RhCu7 in Fm-3m (-2% biaxial strain in the (001) plane) was studied in r²SCAN+rVV10, where its atomic volume equals 11.5 Å³/atom.
Within r²SCAN, monoclinic YAgAl in #12 is found to have an atomic volume of 21.5 Å³/atom.
Within r²SCAN, GeSi13 in Cm (at 1.5 GPa) (remark: doubtful) is found to have an average electron effective mass of 0.26 m₀.
Within SevenNet-0 (machine-learned potential), tetragonal Zn₂HfSe₄ in #121 is found to have a lowest optical phonon frequency at Γ (imaginary shown as negative) of 55.66 cm⁻¹.
S in Pnnm (at 1.5 GPa) was studied in r²SCAN+D3(BJ), where its m_h* (harmonic average over directions) equals 0.964 m₀.
Within PBE0, orthorhombic BeSe₂ in #58 is found to have a computed VBM–CBM gap of 1.87 eV.
orthorhombic Hf₂Ti₂Cd₂AlGa in #25 (lattice parameters set to Hf₂Ti₂In₂AlGa values) was studied in r²SCAN+SOC, where its N(E) within ~0.4 eV of E_F equals 0.845 states/eV per atom.
monoclinic arsenic monoselenide in #14 (uniaxially strained by -1% along [010]) was studied in rev-vdW-DF2, where its m_h* (harmonic average over directions) equals 0.725 m₀, its strain energy per atom equals 0.200 meV per atom and its σ (uniaxial, tension positive) equals -0.223 GPa.
monoclinic Sc₅NbRu₈In₂ in #10 was studied in r²SCAN, where its N(E) within ~0.4 eV of E_F equals 0.706 states/eV per atom, its G_VRH equals 77.35 GPa, its E_Hill equals 201.6 GPa, its Hill-averaged Poisson ratio equals 0.303, its polycrystalline longitudinal sound velocity equals 5.614 km/s and its transverse wave speed c_T in a polycrystalline solid equals 2.984 km/s.
cubic Zr₆SnPb in #200 was studied in r²SCAN, where its computed VBM–CBM gap equals 0.00 eV.
tetragonal Cs₂SnCl₄I₂ in #139 was studied in PBEsol+D3(BJ), where its atomic volume equals 32.1 Å³/atom.
Within r²SCAN, HfZr4C4N in I4/mmm is found to have an atomic volume of 12.8 Å³/atom.
Within GGA-PBEsol, Nb8Tl in I4/mmm (remark: without LO-TO splitting) is found to have a top zone-centre optical mode of 237 cm⁻¹.
tetragonal MgPbP₂ in #122 (uniaxially strained by +0.8% along [001]) was studied in r²SCANh, where its strong-absorption onset (α = 10 μm⁻¹) equals 1.954 eV, its R(589 nm) equals 40.95 %, its n(589 nm) equals 4.338, its imaginary refractive index (589 nm) equals 0.942, its n(193 nm) equals 1.672 and its imaginary refractive index (193 nm) equals 2.413.
Within PET-OMat-S (machine-learned potential), monoclinic Fe₂Pt₂PdNi₂ in #12 (uniaxially strained by +0.5% along [001]) is found to have an atomic volume of 12.8 Å³/atom.
Within rev-vdW-DF2, Pt3SSe5 in P31m (+1.5% uniaxial strain along [11-20], other dimensions held) is found to have a strain energy per atom of 2.400 meV per atom and a σ (uniaxial, tension positive) of 2.515 GPa.